Computed values

Sc3TiSn2C2 (P3m1)
functional: r2SCAN
CIELAB lightness: 76
color coordinate a*: 1
b* coordinate in CIELAB colour space: 7
colour coordinate C* (CIELAB): 7

La₂ScZn₃Ga₄ (#115)
functional: r2SCAN
CIELAB lightness: 81
color coordinate a*: 2
b* coordinate in CIELAB colour space: 2
colour coordinate C* (CIELAB): 3

Ba₂Au₅Ge₂ (#123)
functional: r2SCAN
CIELAB lightness: 74
color coordinate a*: 1
b* coordinate in CIELAB colour space: 17
colour coordinate C* (CIELAB): 17

TaW₅Mo₆ (#71)
functional: r2SCAN
CIELAB lightness: 78
color coordinate a*: 2
b* coordinate in CIELAB colour space: -1
colour coordinate C* (CIELAB): 3

Zr₄TiGa₃ (#25)
functional: r2SCAN
CIELAB lightness: 77
color coordinate a*: 2
b* coordinate in CIELAB colour space: 3
colour coordinate C* (CIELAB): 3

Mg₂In₉Bi (#123)
functional: r2SCAN
CIELAB lightness: 95
color coordinate a*: -1
b* coordinate in CIELAB colour space: 0.00
colour coordinate C* (CIELAB): 1

Rh7Pt2 (P-31m)
functional: r2SCAN
CIELAB lightness: 92
color coordinate a*: -1
b* coordinate in CIELAB colour space: 3
colour coordinate C* (CIELAB): 3

Ca₂Ir₃Al₉ (#63)
functional: r2SCAN
CIELAB lightness: 64
color coordinate a*: 5
b* coordinate in CIELAB colour space: -13
colour coordinate C* (CIELAB): 14

Mg5NiAg4 (P4/mmm)
functional: r2SCAN
CIELAB lightness: 87
color coordinate a*: 0.00
b* coordinate in CIELAB colour space: -6
colour coordinate C* (CIELAB): 6

Sc₂TaC₃ (#12)
functional: r2SCAN
CIELAB lightness: 71
color coordinate a*: 3
b* coordinate in CIELAB colour space: 3
colour coordinate C* (CIELAB): 4

NbTe₂ (niobium(IV) telluride) (#160)
functional: r2SCAN+rVV10
CIELAB lightness: 69
color coordinate a*: -4
b* coordinate in CIELAB colour space: 3
colour coordinate C* (CIELAB): 5

Fe₃Si (triiron silicide) (#194)
functional: r2SCAN
CIELAB lightness: 80
color coordinate a*: -1
b* coordinate in CIELAB colour space: 1
colour coordinate C* (CIELAB): 2